Computed values

CH3O(a) → HCHO(a) + H(a) on the Ru(10-11) facet was studied in harmonic transition-state theory on r2SCAN+rVV10//rev-vdW-DF2 (remark: the same calculation in rev-vdW-DF2 missed its lab check on barriers), where its log10 of the rate constant of the forward reaction in s⁻¹ at 200 °C equals 6.2, its log10 of the rate constant of the forward reaction in s⁻¹ at 300 °C equals 7.3, its log10 of the rate constant of the forward reaction in s⁻¹ at 400 °C equals 8.1 and its log10 of the site-normalized backward rate constant in s⁻¹ at unit coverages, 300 °C equals 2.5.
the dissociation of adsorbed CO2 into adsorbed CO and O on C-precovered Mo(110) (5.3 C atoms per nm²) (1.12 nm² cell) was studied in harmonic transition-state theory on optB88-vdW//rev-vdW-DF2 (remark: the same calculation in rev-vdW-DF2 missed its lab check on clean surfaces' barriers; the surface itself rearranges; the layer has a lower arrangement that the search missed), where its log10 of the rate constant of the forward reaction in s⁻¹ at 200 °C equals 8.2, its log10 of the rate constant of the forward reaction in s⁻¹ at 300 °C equals 9.2 and its log10 of the rate constant of the forward reaction in s⁻¹ at 400 °C equals 9.8.